First-principles data

According to r2SCAN+rVV10, the band of the rock of BH2 bonded to Ge and Si (one mode per cell) at the reacting site after the step BH3(g) → BH2* + H* (at the two atoms of one dimer (bare Si and bare Ge)) on otherwise H-terminated Si(001)-2×1 (cell area 2.4 nm²) (remark: not checked against measurements; this method's intensities are noisy on Si and Ge, and weak ones by twofold or more; the product may have lower forms) has an infrared intensity (per cell, field normal to the surface) of 0.1 km/mol. According to DFT-PBEsol, the band of the antisymmetric C-H stretch of CH3 bonded to N (the lower in wavenumber of 2 such; 3 modes per cell) at the reacting site after the step N-H* + Hf(NEtMe)4 → N-Hf(NEtMe)3* + HNEtMe on NH$_2$-functionalized (101) face of α-cristobalite SiO$_2$ (4.9 groups/nm²) (cell area 1.6 nm²) (remark: not checked against measurements; one of several forms of this termination; the product may have lower forms) has an infrared intensity (per cell, field normal to the surface) of 18 km/mol. At the DFT-PBEsol level, the band of the C-H stretch of CH2 bonded to C and N (the 3rd highest in wavenumber of 3 such; 4 modes per cell) at the reacting site after the step N-H* + Hf(NEtMe)4 → N-Hf(NEtMe)3* + HNEtMe on AlN(10$\bar{1}$0) fully covered with Al–NH$_2$ and N–H groups (one adsorbate per top-layer Al or N) (cell area 0.9 nm²) (remark: not checked against measurements; the product may have lower forms; rough, from few k-points) shows an infrared intensity (per cell, summed over both in-plane directions) of 640 km/mol. At the HSE06-D3(BJ) level, the band of the bend of NH bonded to two Si (the higher in wavenumber of 2 such; one mode per cell) at the reacting site before the step N-H* + SiMe3Cl → N-SiMe2Cl* + CH4 on NH$_2$/NH-terminated β-Si$_3$N$_4$(0001) (6.0 NH$_2$ nm⁻², 6.0 NH nm⁻²) (cell area 1.5 nm²) (remark: not checked against measurements) shows an infrared intensity (per cell, field normal to the surface) of 9.5 km/mol. According to DFT-PBEsol, the band of the bend of CH bonded to two C (mixed with the bend of CH bonded to two C and Hf; the 7th highest in wavenumber of 7 such; 2 modes per cell) at the reacting site after the step O-H* + Hf(MeCp)2Me(OMe) → O-Hf(MeCp)2(OMe)* + CH4 on OH-terminated α-Al$_2$O$_3$(0001) with 15.3 bridging OH nm⁻² (cell area 1.4 nm²) (remark: not checked against measurements; the product may have lower forms) has an infrared intensity (per cell, field normal to the surface) of 21 km/mol. According to r2SCAN+rVV10, the band of the Ge-H stretch of GeH bonded to three Ge (one mode per cell) at the reacting site after the step Si2H6(g) → Si2H5* + H* (at neighbouring atoms of two dimers in one row (bare Ge and bare Ge)) on germanium (001) (clean, 2x1 reconstruction) (cell area 2.6 nm²) (remark: not checked against measurements; this method's intensities are noisy on Si and Ge, and weak ones by twofold or more; the product may have lower forms) has an infrared intensity (per cell, field normal to the surface) of 23 km/mol. According to rev-vdW-DF2, the band of the skeletal bend at Hf bonded to three Cl and three O (mixed with the bend of OH bonded to three Hf; antisymmetric Hf-O stretch of O bonded to three Hf; one mode per cell) at the reacting site after the step O-H* + HfCl4 → O-HfCl3* + HCl on hydroxylated (001) face of monoclinic-phase HfO$_2$ with bridge-bonded OH at an areal density of 7.6 nm⁻² (cell area 1.1 nm²) (remark: not checked against measurements; the product may have lower forms; less sure, as it couples to atoms that were held) has an infrared intensity (per cell, field normal to the surface) of 9.0 km/mol.